DFT results

Q: What does RPBE//rev-vdW-DF2 give for the EtCp-covered Ir(111) surface (1.2 ligands/nm²) with one H adatom added (simulation cell of 1.61 nm² in the surface plane) (remark: the same calculation in rev-vdW-DF2 missed its lab check on clean surfaces)?
A: The formation energy relative to H2(g) is -0.21 eV.

Task: estimate the DFT-r2SCAN result for an O vacancy near the interface of amorphous SiO2 on amorphous InGaZnO4 (5.6 Å into the amorphous SiO2 from interface 2, at a site bonded to 2 Si, Fermi level at the VBM of amorphous InGaZnO4, against O2 molecules) (remark: one site in one model; not checked against measurements).
Answer: defect formation energy in charge state +1 5.04 eV and defect formation energy in charge state 0 4.96 eV

Task: estimate the RPBE//rev-vdW-DF2 result for CH3C(C)CH2 on Al-terminated γ-TiAl(110) (remark: the same calculation in rev-vdW-DF2 missed its lab check).
Answer: formation energy w.r.t. CH4(g) + H2(g) 4.76 eV

Q: What does DD-PBE0 give for N-doped amorphous Ga-Zn-O (one N_O, Ga:Zn = 1:1) (at an O site with original Ga–O bond lengths of 1.88, 1.88 and 1.97 Å, EF at the CBM, referenced to ½N2 and ½O2) (remark: a learned potential made the glass; not checked against measurements, and a related check on crystals missed; a single hole may be bound too weakly; one site in one model)?
A: The formation energy in charge state 0 is 4.37 eV.